Computed values

Compound & Space group & Functional & Result \\
\hline
calcium gallium iridium oxide (CaGaIrO$_6$) & P$\bar{3}$1c, trigonal & r2SCAN meta-GGA & states at the Fermi level per eV per atom of its element (Ca 3d) 0.058; states at the Fermi level per eV per atom of its element (Ga 4s) 0.018; states at the Fermi level per eV per atom of its element (Ga 4p) 0.033; states at the Fermi level per eV per atom of its element (Ir 5d) 1.19; states at the Fermi level per eV per atom of its element (O 2p) 0.34 \\
CeNi$_3$In$_6$ intermetallic & Pmmn, orthorhombic & r2SCAN meta-GGA & states at the Fermi level per eV per atom of its element (Ce 5d) 0.62; states at the Fermi level per eV per atom of its element (Ce 4f) 0.53; states at the Fermi level per eV per atom of its element (Ni 3d) 0.46; states at the Fermi level per eV per atom of its element (In 5s) 0.050; states at the Fermi level per eV per atom of its element (In 5p) 0.24 \\
Sc$_3$ZrNi$_4$ intermetallic & R$\bar{3}$m, rhombohedral & r2SCAN meta-GGA & states at the Fermi level per eV per atom of its element (Sc 3d) 0.52; states at the Fermi level per eV per atom of its element (Zr 4d) 0.79; states at the Fermi level per eV per atom of its element (Ni 3d) 0.46 \\
Sc4MgIr3 & R-3m & r2SCAN meta-GGA & states at the Fermi level per eV per atom of its element (Sc 3d) 0.27; states at the Fermi level per eV per atom of its element (Ir 5d) 0.11 \\
YCoRu & Imma & r2SCAN meta-GGA & states at the Fermi level per eV per atom of its element (Y 4d) 0.37; states at the Fermi level per eV per atom of its element (Co 3d) 0.50; states at the Fermi level per eV per atom of its element (Ru 4d) 0.60 \\
lanthanum iridium germanide (La$_2$Ir$_3$Ge$_5$) & Ibam, orthorhombic & r2SCAN meta-GGA & states at the Fermi level per eV per atom of its element (La 5d) 0.40; states at the Fermi level per eV per atom of its element (La 4f) 0.073; states at the Fermi level per eV per atom of its element (Ir 5d) 0.37; states at the Fermi level per eV per atom of its element (Ge 4s) 0.028; states at the Fermi level per eV per atom of its element (Ge 4p) 0.24 \\
scandium silicide (Sc$_6$Si$_5$) & Ibam, orthorhombic & r2SCAN meta-GGA & states at the Fermi level per eV per atom of its element (Sc 3d) 0.67; states at the Fermi level per eV per atom of its element (Si 3p) 0.22 \\
Sc6GeTe3Se2 & C2/m & r2SCAN meta-GGA & states at the Fermi level per eV per atom of its element (Sc 3d) 0.88; states at the Fermi level per eV per atom of its element (Ge 4s) 0.005; states at the Fermi level per eV per atom of its element (Ge 4p) 0.060; states at the Fermi level per eV per atom of its element (Te 5s) 0.004; states at the Fermi level per eV per atom of its element (Te 5p) 0.071; states at the Fermi level per eV per atom of its element (Se 4p) 0.038 \\
tantalum platinum telluride (TaPtTe$_2$) & P2$_1$/c, monoclinic & r²SCAN+rVV10 & states at the Fermi level per eV per atom of its element (Pt 5d) 0.32; states at the Fermi level per eV per atom of its element (Ta 5d) 1.14; states at the Fermi level per eV per atom of its element (Te 5s) 0.010; states at the Fermi level per eV per atom of its element (Te 5p) 0.25 \\
strontium rhodium gallium germanide (SrRhGa$_4$Ge$_2$) & P4/mmm, tetragonal & r2SCAN meta-GGA & states at the Fermi level per eV per atom of its element (Sr 4d) 0.13; states at the Fermi level per eV per atom of its element (Rh 4d) 0.17; states at the Fermi level per eV per atom of its element (Ga 4s) 0.075; states at the Fermi level per eV per atom of its element (Ga 4p) 0.18; states at the Fermi level per eV per atom of its element (Ge 4s) 0.025; states at the Fermi level per eV per atom of its element (Ge 4p) 0.19 \\
Ti3Ge2 & P4/mbm & r2SCAN meta-GGA & states at the Fermi level per eV per atom of its element (Ti 3d) 0.98; states at the Fermi level per eV per atom of its element (Ge 4s) 0.006; states at the Fermi level per eV per atom of its element (Ge 4p) 0.11 \\
Sc$_2$Pd$_2$Bi intermetallic & P4/mbm, tetragonal & r2SCAN meta-GGA & states at the Fermi level per eV per atom of its element (Sc 3d) 0.76; states at the Fermi level per eV per atom of its element (Pd 4d) 0.12; states at the Fermi level per eV per atom of its element (Bi 6s) 0.047; states at the Fermi level per eV per atom of its element (Bi 6p) 0.32 \\
Zr$_2$TiAg intermetallic & P4/mmm, tetragonal & r2SCAN meta-GGA & states at the Fermi level per eV per atom of its element (Zr 4d) 1.00; states at the Fermi level per eV per atom of its element (Ti 3d) 0.58; states at the Fermi level per eV per atom of its element (Ag 4d) 0.032 \\
Ca$_5$Sn$_2$ intermetallic & Ibam, orthorhombic & r2SCAN meta-GGA & states at the Fermi level per eV per atom of its element (Ca 3d) 0.049; states at the Fermi level per eV per atom of its element (Sn 5s) 0.001; states at the Fermi level per eV per atom of its element (Sn 5p) 0.023 \\
Ga$_{14}$AlSn intermetallic & P4/mmm, tetragonal & r2SCAN meta-GGA & states at the Fermi level per eV per atom of its element (Ga 4s) 0.13; states at the Fermi level per eV per atom of its element (Ga 4p) 0.26; states at the Fermi level per eV per atom of its element (Al 3p) 0.23; states at the Fermi level per eV per atom of its element (Sn 5s) 0.11; states at the Fermi level per eV per atom of its element (Sn 5p) 0.34 \\
quaternary Heusler MnFeCoSi & - & r2SCAN meta-GGA & states at the Fermi level per eV per atom of its element (Mn 3d) 1.14; states at the Fermi level per eV per atom of its element (Fe 3d) 0.31; states at the Fermi level per eV per atom of its element (Co 3d) 0.71; states at the Fermi level per eV per atom of its element (Si 3p) 0.21 \\
ZrTiBi intermetallic & I4/mmm, tetragonal & r2SCAN meta-GGA & states at the Fermi level per eV per atom of its element (Zr 4d) 0.73; states at the Fermi level per eV per atom of its element (Ti 3d) 0.52; states at the Fermi level per eV per atom of its element (Bi 6s) 0.005; states at the Fermi level per eV per atom of its element (Bi 6p) 0.072 \\
nickel palladium telluride (NiPd$_3$Te$_2$) & Ibam, orthorhombic & r2SCAN meta-GGA & states at the Fermi level per eV per atom of its element (Ni 3d) 0.99; states at the Fermi level per eV per atom of its element (Pd 4d) 0.44; states at the Fermi level per eV per atom of its element (Te 5s) 0.065; states at the Fermi level per eV per atom of its element (Te 5p) 0.60 \\
Ni6CuAl5 & Immm & r2SCAN meta-GGA & states at the Fermi level per eV per atom of its element (Ni 3d) 0.56; states at the Fermi level per eV per atom of its element (Cu 3d) 0.13; states at the Fermi level per eV per atom of its element (Al 3p) 0.27 \\
CaYIn$_4$ intermetallic & Pmmm, orthorhombic & r2SCAN meta-GGA & states at the Fermi level per eV per atom of its element (Ca 3d) 0.43; states at the Fermi level per eV per atom of its element (Y 4d) 0.78; states at the Fermi level per eV per atom of its element (In 5s) 0.059; states at the Fermi level per eV per atom of its element (In 5p) 0.27 \\
CaSc$_2$Ru intermetallic & P4/mmm, tetragonal & r2SCAN meta-GGA & states at the Fermi level per eV per atom of its element (Ca 3d) 0.67; states at the Fermi level per eV per atom of its element (Sc 3d) 0.36; states at the Fermi level per eV per atom of its element (Ru 4d) 0.16 \\
HfZrTiNi$_2$Pd$_2$As$_4$ & Pm, monoclinic & r2SCAN meta-GGA & states at the Fermi level per eV per atom of its element (As 4p) 0.062 \\
La$_2$RhAu intermetallic & Amm2, orthorhombic & r2SCAN meta-GGA & states at the Fermi level per eV per atom of its element (La 5d) 0.72; states at the Fermi level per eV per atom of its element (La 4f) 0.070; states at the Fermi level per eV per atom of its element (Rh 4d) 0.16; states at the Fermi level per eV per atom of its element (Au 5d) 0.041 \\
magnesium cobalt boride (MgCo$_3$B$_2$) & P6/mmm, hexagonal & r2SCAN meta-GGA & states at the Fermi level per eV per atom of its element (Co 3d) 0.39; states at the Fermi level per eV per atom of its element (B 2p) 0.088 \\
Y$_4$Pt$_3$Zn intermetallic & Imm2, orthorhombic & r2SCAN meta-GGA & states at the Fermi level per eV per atom of its element (Y 4d) 0.86; states at the Fermi level per eV per atom of its element (Pt 5d) 0.12; states at the Fermi level per eV per atom of its element (Zn 3d) 0.014 \\
strontium aluminum silicide (Sr$_3$Al$_2$Si$_4$) & C2/m, monoclinic & r2SCAN meta-GGA & states at the Fermi level per eV per atom of its element (Sr 4d) 0.053; states at the Fermi level per eV per atom of its element (Al 3p) 0.010; states at the Fermi level per eV per atom of its element (Si 3p) 0.048 \\
Sc$_3$ZrCu$_2$ intermetallic & P4/mmm, tetragonal & r2SCAN meta-GGA & states at the Fermi level per eV per atom of its element (Sc 3d) 0.73; states at the Fermi level per eV per atom of its element (Zr 4d) 1.13; states at the Fermi level per eV per atom of its element (Cu 3d) 0.085 \\
mercury arsenide (HgAs$_2$) & C2/m, monoclinic & r²SCAN+rVV10 & states at the Fermi level per eV per atom of its element (Hg 5d) 0.005; states at the Fermi level per eV per atom of its element (As 4s) 0.016; states at the Fermi level per eV per atom of its element (As 4p) 0.091 \\
Sc$_4$SiC$_2$Sb & P$\bar{6}$m2, hexagonal & r2SCAN meta-GGA & states at the Fermi level per eV per atom of its element (Sc 3d) 0.34; states at the Fermi level per eV per atom of its element (Si 3p) 0.33; states at the Fermi level per eV per atom of its element (C 2p) 0.015; states at the Fermi level per eV per atom of its element (Sb 5s) 0.015; states at the Fermi level per eV per atom of its element (Sb 5p) 0.31 \\
LaAgGa intermetallic & C2/m, monoclinic & r2SCAN meta-GGA & states at the Fermi level per eV per atom of its element (La 5d) 0.84; states at the Fermi level per eV per atom of its element (La 4f) 0.096; states at the Fermi level per eV per atom of its element (Ag 4d) 0.055; states at the Fermi level per eV per atom of its element (Ga 4s) 0.022; states at the Fermi level per eV per atom of its element (Ga 4p) 0.50 \\
LaAu2Al & Pnma & r2SCAN meta-GGA & states at the Fermi level per eV per atom of its element (La 5d) 0.96; states at the Fermi level per eV per atom of its element (La 4f) 0.10; states at the Fermi level per eV per atom of its element (Au 5d) 0.097; states at the Fermi level per eV per atom of its element (Al 3p) 0.64 \\
VRh$_2$Zn intermetallic & P4/mmm, tetragonal & r2SCAN meta-GGA & states at the Fermi level per eV per atom of its element (V 3d) 1.05; states at the Fermi level per eV per atom of its element (Rh 4d) 0.43; states at the Fermi level per eV per atom of its element (Zn 3d) 0.010 \\